Calculated properties

Q: What does RPBE ΔSCF on r²SCAN+rVV10 geometries give for a Si atom (bonded to 2 Cl, and to N and Ti of the surface) of intact adsorbed SiCl2 on clean (100) surface of TiN (areal coverage of 0.86 per square nanometer) (remark: not checked against measurements)?
A: The XPS chemical shift of Si 2p3/2 vs. Si bonded to 2 Cl in SiCl2(g) (adsorbate-free surface work function added) is -5.37 eV.

Q: What does r²SCAN ΔSCF on r²SCAN+rVV10 geometries give for a Si atom (bonded to 3 C and Cl) of intact adsorbed SiMe3Cl on Al2O3(1-102) (α phase, clean surface) (areal coverage of 0.82 per square nanometer) (remark: not checked against measurements; at best metastable, as a reacted form is lower)?
A: The Si 2p3/2 BE shift referenced to Si attached to 3 C and one Cl in chlorotrimethylsilane vapor is 0.03 eV, the initial-state contribution to the Si 2p3/2 core-level binding-energy shift relative to Si bonded to 3 C and Cl in gaseous SiMe3Cl is 0.91 eV and the ΔEFS(Si 2p3/2) relative to Si bonded to 3 C and Cl in gaseous SiMe3Cl is -0.88 eV.

Task: estimate the PBEsol ΔSCF on r²SCAN+rVV10 geometries result for a Si atom (in H2ISi; bonded to 2 H and I, and to O of the surface) of reacted SiH2I2 (split into H2ISi (on O) and I (on In)) on clean (111) facet of bixbyite-structured In2O3 (areal coverage of 0.56 per square nanometer) (remark: not checked against measurements; other products may be lower).
Answer: EB(Si 2p3/2) − EB(Si 2p3/2, Si bonded to 2 H and 2 I in SiH2I2 gas) -0.67 eV

Q: What does r²SCAN ΔSCF on r²SCAN+rVV10 geometries give for a Si atom (in H3NSi3; bonded to H and N, and to 3 Pt of the surface; one of 3 alike) of reacted trisilylamine (split into H3NSi3 (on Pt) and 6 × H (on Pt)) on bare Pt(111) slab (areal coverage of 0.94 per square nanometer) (remark: not checked against measurements; other products may be lower)?
A: The vacuum-referenced Si 2p3/2 BE shift (adsorbate-free substrate's work function added) from the gas-phase SiH3(NSi2H6) value for Si with bonds to 3 H and N is -1.22 eV, the initial-state part of the Si 2p3/2 shift (relative to Si bonded to 3 H and N in gaseous SiH3(NSi2H6), after adding the adsorbate-free surface's work function) is 2.09 eV and the final-state (screening) part of the Si 2p3/2 shift (relative to Si bonded to 3 H and N in gaseous SiH3(NSi2H6), after adding the adsorbate-free surface's work function) is -3.31 eV.